Calculated properties

Calculations on a Cl atom (bonded to W, and to Al of the surface; Cl-W 2.72 Å, Cl-surface Al 2.27 Å) of intact adsorbed WOCl4 on NiAl(110) (clean surface) (coverage 1.08 per nm²) with r2SCAN ΔSCF on r2SCAN+rVV10 geometries (remark: not checked against measurements; partly dissociated, with a bond stretched by over 18%) yield a BE(Cl 2p3/2) + Φ(adsorbate-free surface) − BE(Cl 2p3/2, Cl bonded to W in WOCl$_4$ gas) of -2.83 eV, a Cl 2p3/2 BE shift, initial-state part (adsorbate-free surface WF added, reference: Cl bonded to W in gas-phase WOCl$_4$) of -0.64 eV and an electronic relaxation part of the work-function-corrected chlorine 2p3/2 XPS shift vs. Cl attached to W in WOCl$_4$ vapour (Φ of the adsorbate-free surface added) of -2.19 eV.
With HSE06 ΔSCF on r2SCAN+rVV10 geometries, we obtain for a Cl atom (in Cl2Zr; bonded to Zr) of reacted ZrCl4 (split into Cl2Zr (on N and Si) and 2 × Cl (on Si)) on clean β-Si$_3$N$_4$(10$\bar{1}$0) surface (coverage 0.76 per nm²) (remark: not checked against measurements; other products may be lower) a Cl 2p3/2 BE shift (reference: Cl attached to Zr in ZrCl$_4$ vapor) of -0.94 eV.
Calculations on a Cl atom (in Cl3Zr; bonded to Zr; one of 3 alike) of reacted ZrCl4 (split into Cl3FZr (with F from the slab, on F) and Cl (on Si)) on F/Si(111) (1 ML, one F on each top Si) (coverage 0.87 per nm²) with r2SCAN ΔSCF on r2SCAN+rVV10 geometries (remark: not checked against measurements; an idealized termination; other products may be lower) yield a Cl 2p3/2 BE shift (reference: Cl attached to Zr in ZrCl$_4$ vapor) of -0.96 eV, an initial-state term of ΔE$_B$(Cl 2p3/2) relative to Cl attached to Zr in ZrCl$_4$ gas of 0.13 eV and a screening contribution to the Cl 2p3/2 binding energy shift with respect to Cl bound to Zr in gaseous ZrCl$_4$ of -1.09 eV.
Calculations on a Cl atom (bonded to Zr, and to W of the surface; one of 3 alike) of intact adsorbed ZrCl4 on pristine W(110) (coverage 0.88 per nm²) with RPBE ΔSCF on r2SCAN+rVV10 geometries (remark: not checked against measurements; partly dissociated, with a bond stretched by over 18%) yield a BE(Cl 2p3/2) + Φ(adsorbate-free surface) − BE(Cl 2p3/2, Cl bonded to Zr in ZrCl$_4$ gas) of -2.26 eV.
With r2SCAN ΔSCF on r2SCAN+rVV10 geometries, we obtain for a Cl atom (bonded to Hf of the surface; accepting an H bond from O; Cl-surface Hf 2.60 Å) of reacted Si2Cl6 (split into Cl4Si2 (on O) and 2 × Cl (on Hf)) on hydroxylated monoclinic HfO2(-111), with 2.3 terminal OH, 2.3 bridging OH and 2.3 H2O per nm² (coverage 0.76 per nm²) (remark: not checked against measurements; other products may be lower) a Cl 2p3/2 BE shift (reference: Cl attached to Si in Si$_2$Cl$_6$ vapor) of -3.30 eV, an initial-state term of ΔE$_B$(Cl 2p3/2) relative to Cl attached to Si in Si$_2$Cl$_6$ gas of -1.77 eV and a screening contribution to the Cl 2p3/2 binding energy shift with respect to Cl bound to Si in gaseous Si$_2$Cl$_6$ of -1.53 eV.
With HSE06 ΔSCF on r2SCAN+rVV10 geometries, we obtain for a Cl atom (bonded to Ta; Cl-Ta 2.25 Å) of intact adsorbed TaCl5 on pristine Si$_{0.5}$Ge$_{0.5}$(100) with buckled dimers in a p(2×2) arrangement (coverage 0.82 per nm²) (remark: not checked against measurements; one random arrangement of the alloy; partly dissociated, with a bond stretched by over 18%; less sure, as electrons probably drifted into a level that the hole pulls down) a core-level Cl 2p3/2 binding-energy shift relative to Cl bonded to Ta in gaseous TaCl$_5$, a mean over 5 such atoms of -1.24 eV.
With PBEsol ΔSCF on r2SCAN+rVV10 geometries, we obtain for a Cl atom (in Cl4W; bonded to W, and to Al of the surface; one of 2 alike) of the adsorbed product of the step WCl5 → WCl4* + Cl* on pristine Al(111) (coverage 0.91 per nm²) (remark: not checked against measurements; the product may have lower forms) a BE(Cl 2p3/2) + Φ(adsorbate-free surface) − BE(Cl 2p3/2, Cl bonded to H in HCl gas) of -4.15 eV.
With HSE06 ΔSCF on r2SCAN+rVV10 geometries, we obtain for a Cl atom (bonded to Ga of the surface; accepting an H bond from O) of reacted TaCl5 (split into Cl4Ta (on In and O) and Cl (on Ga)) on a-InGaZnO$_4$ functionalized with OH at 6.9 groups/nm² (coverage 0.86 per nm²) (remark: not checked against measurements; one small patch, and a learned potential made the glass; the surface is metastable, as it has a lower form; other products may be lower) a core-level Cl 2p3/2 binding-energy shift relative to Cl bonded to Ta in gaseous TaCl$_5$, a mean over 5 such atoms of -3.12 eV.
With RPBE ΔSCF on r2SCAN+rVV10 geometries, we obtain for a Cl atom (bonded to W, and to Ir of the surface; Cl-W 2.40 Å, Cl-surface Ir 2.40 Å; one of 2 alike) of intact adsorbed WCl5 on pristine Ir(111) (coverage 0.98 per nm²) (remark: not checked against measurements) a BE(Cl 2p3/2) + Φ(adsorbate-free surface) − BE(Cl 2p3/2, Cl bonded to H in HCl gas) of -3.45 eV.
With HSE06 ΔSCF on r2SCAN+rVV10 geometries, we obtain for a Cl atom (bonded to N of the surface) of reacted Cl2 (split into Cl (on N) and Cl (on Ga)) on GaN(10$\bar{1}$0) (clean surface) (coverage 1.01 per nm²) (remark: not checked against measurements; other products may be lower; less sure, as electrons probably drifted into a level that the hole pulls down) a Cl 2p3/2 core-level shift (CLS) from Cl bonded to Cl in the free Cl$_2$ molecule of -2.71 eV.
With PBEsol ΔSCF on r2SCAN+rVV10 geometries, we obtain for a Cl atom (in ClH2Si; bonded to Si, and to La of the surface) of reacted SiH2Cl2 (split into ClH2Si (on La and O) and Cl (on La)) on clean h-La$_2$O$_3$(0001) surface (coverage 0.83 per nm²) (remark: not checked against measurements; other products may be lower; a little less sure, as it converged slowly) a Cl 2p3/2 BE shift (reference: Cl attached to Si in SiH$_2$Cl$_2$ vapor) of -2.14 eV.
With r2SCAN ΔSCF on r2SCAN+rVV10 geometries, we obtain for a Cl atom (bonded to Mo, and to Ta of the surface; Cl-Mo 2.44 Å, Cl-surface Ta 2.41 Å; one of 2 alike) of intact adsorbed MoCl5 on bare cubic TaN(100), distorted (coverage 0.65 per nm²) (remark: not checked against measurements; the thin slab distorts; the surface is metastable, as it has a lower form; may be in another magnetic state; the slab is probably too thin, so it may be 0.4 eV off) a BE(Cl 2p3/2) + Φ(adsorbate-free surface) − BE(Cl 2p3/2, Cl bonded to H in HCl gas) of -4.91 eV, a Cl 2p3/2 BE shift, initial-state part (adsorbate-free surface WF added, reference: Cl bonded to H in gas-phase HCl) of -0.86 eV and an electronic relaxation part of the work-function-corrected chlorine 2p3/2 XPS shift vs. Cl attached to H in HCl vapour (Φ of the adsorbate-free surface added) of -4.05 eV.
With r2SCAN ΔSCF on r2SCAN+rVV10 geometries, we obtain for a Cl atom (bonded to Ti of the surface) of the adsorbed product of the step SiCl3* → SiCl2* + Cl* (earlier: Si2Cl6 dissociates at its bond to SiCl3; SiCl3 = trichlorosilyl) on bare TiN(100) (coverage 0.86 per nm²) (remark: not checked against measurements; the program warned about the relaxation's electronic state; the product may have lower forms) a BE(Cl 2p3/2) + Φ(adsorbate-free surface) − BE(Cl 2p3/2, Cl bonded to Si in Si$_2$Cl$_6$ gas) of -5.86 eV, a Cl 2p3/2 BE shift, initial-state part (adsorbate-free surface WF added, reference: Cl bonded to Si in gas-phase Si$_2$Cl$_6$) of -3.49 eV and an electronic relaxation part of the work-function-corrected chlorine 2p3/2 XPS shift vs. Cl attached to Si in Si$_2$Cl$_6$ vapour (Φ of the adsorbate-free surface added) of -2.37 eV.
With PBEsol ΔSCF on r2SCAN+rVV10 geometries, we obtain for a Cl atom (in Cl3Si; bonded to Si; Cl-Si 2.11 Å) of the adsorbed product of the step Si2Cl6 → SiCl3* + SiCl3* (SiCl3 = trichlorosilyl) on MgO(100) (clean surface) (coverage 0.71 per nm²) (remark: not checked against measurements; the product may have lower forms) a Cl 2p3/2 BE shift (reference: Cl attached to Si in Si$_2$Cl$_6$ vapor) of -3.37 eV.
Calculations on a Cl atom (in AlCl2; bonded to Al; one of 2 alike) of the adsorbed product of the step N-H* + AlCl3 → N-AlCl2* + HCl on (101) facet of SiO$_2$ in the α-cristobalite phase capped with 4.9 NH$_2$ per nm² (coverage 0.61 per nm²) with PBEsol ΔSCF on r2SCAN+rVV10 geometries (remark: not checked against measurements; one of several forms of this termination; the surface is metastable, as it has a lower form; the product may have lower forms) yield a Cl 2p3/2 BE shift (reference: Cl attached to Al in AlCl$_3$ vapor) of -3.05 eV.
With PBEsol ΔSCF on r2SCAN+rVV10 geometries, we obtain for a Cl atom (bonded to Si; one of 4 alike) of intact adsorbed SiCl4 on AlN(10$\bar{1}$0) with one OH adsorbed at each top-layer Al site and one H at each top-layer N site (coverage 1.08 per nm²) (remark: not checked against measurements; the surface is metastable, as it has a lower form; at best metastable, as a reacted form is lower) a Cl 2p3/2 BE shift (reference: Cl attached to Si in SiCl$_4$ vapor) of -3.52 eV.